{"formula": "Fm-3m rubidium chloride (100) deposited on Fd-3m silicon(111)", "xc": "r²SCAN+rVV10", "minimum atom–atom distance between film and substrate [Å]": 2.22}